formula; symmetry; theory; result
ScRhAu4; C2/m; DFT-r2SCAN; maximum ρλ over the transport axes 16.9 ×10⁻¹⁶ Ω m²
ScMgIr; I4mm, no. 107; DFT-r2SCAN; maximum ρλ over the transport axes 348 ×10⁻¹⁶ Ω m²
La6RhPt5; C2/m, no. 12; DFT-r2SCAN; maximum ρλ over the transport axes 18.1 ×10⁻¹⁶ Ω m²
Ba2PtGaAl2; P4mm, no. 99; DFT-r2SCAN; maximum ρλ over the transport axes 118 ×10⁻¹⁶ Ω m²
Pt5Be4Zn; P4/mmm; DFT-r2SCAN; maximum ρλ over the transport axes 16.2 ×10⁻¹⁶ Ω m²
Mg5PdPb; P4/mmm, no. 123; DFT-r2SCAN; maximum ρλ over the transport axes 21.9 ×10⁻¹⁶ Ω m²
Y2PI2; P-3m1, no. 164; r²SCAN+rVV10; maximum ρλ over the transport axes 853 ×10⁻¹⁶ Ω m²
HoB2; P6/mmm, no. 191; DFT-r2SCAN; maximum ρλ over the transport axes 14.3 ×10⁻¹⁶ Ω m²
MgRu2Ge; Cmcm; DFT-r2SCAN; maximum ρλ over the transport axes 29.4 ×10⁻¹⁶ Ω m²
Sc2Nb4Zn3C3; C2/c, no. 15; DFT-r2SCAN; maximum ρλ over the transport axes 35.7 ×10⁻¹⁶ Ω m²
Sc2Rh5GaB2; P4/mbm, no. 127; DFT-r2SCAN; maximum ρλ over the transport axes 43.2 ×10⁻¹⁶ Ω m²
Mg3Ag4In; R-3m, no. 166; DFT-r2SCAN; maximum ρλ over the transport axes 12.8 ×10⁻¹⁶ Ω m²
La3Sb2Te; Immm, no. 71; r²SCAN+rVV10; maximum ρλ over the transport axes 36.4 ×10⁻¹⁶ Ω m²
Mg3Zn4Ga4; Immm; DFT-r2SCAN; maximum ρλ over the transport axes 26.6 ×10⁻¹⁶ Ω m²
Nb2IrTe6; C2/m, no. 12; r²SCAN+rVV10; maximum ρλ over the transport axes 78.8 ×10⁻¹⁶ Ω m²
Ti2VZnC; P4/mmm, no. 123; DFT-r2SCAN; maximum ρλ over the transport axes 34.4 ×10⁻¹⁶ Ω m²
FeNi5Pt6; Immm; DFT-r2SCAN; "maximum ρλ over the transport axes 9.80 ×10⁻¹⁶ Ω m²; degree of transport spin polarisation 56 %"
LaCuAu4In2; R-3m, no. 166; DFT-r2SCAN; maximum ρλ over the transport axes 32.9 ×10⁻¹⁶ Ω m²
Mg3RuIr2Sn3; P-62m, no. 189; DFT-r2SCAN; maximum ρλ over the transport axes 19.0 ×10⁻¹⁶ Ω m²
CsCuMn2I8; P-3; r²SCAN+U+rVV10; "maximum ρλ over the transport axes 152 ×10⁻¹⁶ Ω m²; degree of transport spin polarisation 100 %"
Zr9Ta4Pt; P63/mmc; DFT-r2SCAN; maximum ρλ over the transport axes 33.2 ×10⁻¹⁶ Ω m²
HfNiRuZn; Pmmm, no. 47; DFT-r2SCAN; maximum ρλ over the transport axes 37.6 ×10⁻¹⁶ Ω m²
Ba2Mg3Ga2; C2/m; DFT-r2SCAN; maximum ρλ over the transport axes 44.7 ×10⁻¹⁶ Ω m²
Y3Ru2Ga9; Immm, no. 71; DFT-r2SCAN; maximum ρλ over the transport axes 71.3 ×10⁻¹⁶ Ω m²
Ba3Sr3Pd4; Amm2, no. 38; DFT-r2SCAN; maximum ρλ over the transport axes 80.0 ×10⁻¹⁶ Ω m²
HfZr2N; Cmc21, no. 36; DFT-r2SCAN; maximum ρλ over the transport axes 46.2 ×10⁻¹⁶ Ω m²
Ca2MgPt2Ge3; Cm, no. 8; DFT-r2SCAN; maximum ρλ over the transport axes 35.0 ×10⁻¹⁶ Ω m²
La2NiGa7; I41md; DFT-r2SCAN; maximum ρλ over the transport axes 28.3 ×10⁻¹⁶ Ω m²
BaAg8Te6; R-3, no. 148; r²SCAN+rVV10; maximum ρλ over the transport axes 156 ×10⁻¹⁶ Ω m²
Ti12ZnIn3; P4/mmm, no. 123; DFT-r2SCAN; "maximum ρλ over the transport axes 26.4 ×10⁻¹⁶ Ω m²; degree of transport spin polarisation 17 %"
Nb3V2Si3; P63/mcm; DFT-r2SCAN; maximum ρλ over the transport axes 29.7 ×10⁻¹⁶ Ω m²
LaZrZn4; P6/mmm, no. 191; DFT-r2SCAN; maximum ρλ over the transport axes 101 ×10⁻¹⁶ Ω m²